r²SCAN+rVV10 predicts that HgMgSe₂ in Cm, No. 8 has a root mean square displacement (RMSD) of Se along the crystallographic a axis at 298 K of 0.121 Å, a u_rms(Se) along b at 298 K of 0.112 Å and a root mean square atomic displacement (Se, ∥ c, 298 K) of 0.127 Å.

r2SCAN predicts that CaAg2F8 in I422 has an rms vibrational amplitude of silver along a single axis at T = 0 K of 0.040 Å, an rms vibrational amplitude of calcium along a single axis at T = 0 K of 0.050 Å and an rms vibrational amplitude of fluorine along a single axis at T = 0 K of 0.069 Å.

r2SCAN predicts that Föppl-structure Li₂O₂ has an electron polaron effective mass of 2.6 m_e.

r²SCAN+rVV10 with HSE06 band edges gives monolayer BiOBr on TaC(100) (remark: this method failed a lab check: a barrier's change between two contacts, against spectra) a φ_Bn of -0.678 eV.

r2SCAN gives Ga₅IrNi₄ in P4/mmm, No. 123 a V_zz(Ir) of 8.55 ×10²¹ V/m², an asymmetry parameter of the electric field gradient at Ir of 0.00, a size of the Ir NMR quadrupolar coupling C_Q of 169 MHz and a highest Ir NQR frequency of 84.3 MHz.

r2SCAN gives Sn₂AgSr₈ in C2/m, No. 12 a V_zz(Ag) of 4.15 ×10²¹ V/m², an asymmetry parameter of the electric field gradient at Ag of 0.84, a V_zz(Sn) of -5.23 ×10²¹ V/m² and an asymmetry parameter of the electric field gradient at Sn of 0.81.

r2SCAN gives Ir-193 Mossbauer data on IrMn₃Si in P2₁3, No. 198 a QS(Ir) of 1.21 mm/s, a V_zz(Ir) of 7.51 ×10²¹ V/m² and an asymmetry parameter of the electric field gradient at Ir of 0.50.

r²SCAN + SOC predicts that Pt₉CrY₂ in P4/mmm, No. 123 has a magnetocrystalline anisotropy constant of 0.40 MJ/m³ and a magnetic anisotropy energy (MAE) of 0.49 meV per magnetic atom.

r²SCAN+rVV10 with HSE06 band edges gives cubic C(110) grown on Rb₂PbCl₆(110) a valence band offset of the film with respect to the substrate of 0.30 eV and a conduction band offset of the film with respect to the substrate of 3.31 eV.

r2SCAN predicts that IrRuMgBa₃O₉ in P3̄m1, No. 164 has a V_zz(Ir) of -13.7 ×10²¹ V/m² and an asymmetry parameter of the electric field gradient at Ir of 0.28.

r2SCAN predicts that Al₂Co₃Si in P4/mmm, No. 123 has a position of the lowest plasmon resonance of 21.43 eV and a width of the hyperbolic frequency range of 0.00 eV.

r²SCAN + SOC predicts that CuFe2(AsO4)2(OH)2 in P-1 has an orbital moment μ_L of Cu for spins parallel to [0.51 1 0.04] of 0.026 μB, an orbital moment μ_L of Fe for spins parallel to [0.51 1 0.04] of 0.015 μB, an orbital moment μ_L of Cu for spins parallel to [−0.94 0.73 1] of 0.033 μB and an orbital moment μ_L of Fe for spins parallel to [−0.94 0.73 1] of 0.014 μB.

r²SCAN+rVV10 predicts that In₄CdAs₄Se in R3m, No. 160 has a vibrational Helmholtz free energy at 200 K of -5 meV/atom.

r²SCAN with HSE06 band edges predicts that Mn_Sc in Sc₃YSe₆ in P2₁/m, No. 11 (2e site at (0.71, 0.25, 0.98), most favorable growth conditions for the defect) has a defect formation energy ΔH_D,q (q = +2, E_F = E_V) of 0.51 eV, a defect formation energy ΔH_D,q (q = +1, E_F = E_V) of 0.19 eV, a defect formation energy ΔH_D,q (q = 0, E_F = E_V) of 0.39 eV and a defect formation energy ΔH_D,q (q = -1, E_F = E_V) of 0.92 eV.

r²SCAN + SOC predicts that Ir₃Mn in I4/mmm, No. 139 has a magnetocrystalline anisotropy constant of -7.10 MJ/m³ and a magnetic anisotropy energy (MAE) of -2.5 meV per magnetic atom.

r2SCAN predicts that CoMn₂Sb in Imm2, No. 44 has a root mean square displacement (RMSD) of Mn along the crystallographic a axis at 298 K of 0.094 Å, a u_rms(Mn) along b at 298 K of 0.092 Å, a root mean square atomic displacement (Mn, ∥ c, 298 K) of 0.095 Å, a root mean square displacement (RMSD) of Co along the crystallographic a axis at 298 K of 0.164 Å, a u_rms(Co) along b at 298 K of 0.098 Å and a root mean square atomic displacement (Co, ∥ c, 298 K) of 0.102 Å.

r²SCAN + SOC gives holes in WMoS4 in P-3m1 (remark: The undoped crystal's own electrons and holes change the coefficient by 10 μV/K or more up to 10¹⁸ per cm³ at 900 K, and the second set's often at heavier doping and lower temperature too. Those values hang on the gap, and on giving electrons and holes the same relaxation time. r2SCAN usually makes a gap too narrow. HSE06 gives these bands a gap of 1.33 eV) a peak thermoelectric power factor per relaxation time at 300 K for a thermopower magnitude of 100 μV/K or more of 2.4 ×10¹⁰ W/(m K² s), a peak thermoelectric power factor per relaxation time at 600 K for a thermopower magnitude of 100 μV/K or more of 8.2 ×10¹⁰ W/(m K² s) and a peak thermoelectric power factor per relaxation time at 900 K for a thermopower magnitude of 100 μV/K or more of 21 ×10¹⁰ W/(m K² s).

G0W0@r²SCAN predicts that Pb3BiV3O12 in Cc (on the r2SCAN structure) has a calculated E_g (direct) of 4.26 eV.

r²SCAN + SOC predicts that V12FeGa3 in Pmmm has a magnetocrystalline anisotropy constant of 0.0075 MJ/m³ and a magnetic anisotropy energy (MAE) of 0.0098 meV per magnetic atom.

r²SCAN with HSE06 band edges predicts that Nb_Al in monoclinic NbAlO₄ (remark: further charges may be stable) has a PL band width W(300 K) for hole capture by the +1 state of 0.57 eV.

r²SCAN+U predicts that VTi₂ScO₆ in P1, No. 1 has an rms vibrational amplitude of scandium along a single axis at T = 298 K of 0.066 Å, an rms vibrational amplitude of titanium along a single axis at T = 298 K of 0.062 Å, an rms vibrational amplitude of vanadium along a single axis at T = 298 K of 0.063 Å and an rms vibrational amplitude of oxygen along a single axis at T = 298 K of 0.073 Å.

r2SCAN predicts that IrCo₅ in Amm2, No. 38 has a V_zz(Ir) of 5.61 ×10²¹ V/m², an asymmetry parameter of the electric field gradient at Ir of 0.66, a size of the Ir NMR quadrupolar coupling C_Q of 111 MHz and a highest Ir NQR frequency of 59.2 MHz.

r2SCAN predicts that AlGa₃IrCa in Pmma, No. 51 has a size of the Ir NMR quadrupolar coupling C_Q of 38.1 MHz and a highest Ir NQR frequency of 20.9 MHz.

r²SCAN+rVV10 and r²SCAN predicts that β-GeS₂ in P2₁/c, No. 14 has an electron polaron effective mass of 1.1 m_e.